Calculated properties

* HfGa3 in Pm-3m: DFT (r2SCAN) theoretical band gap with spin-orbit coupling 0.00 eV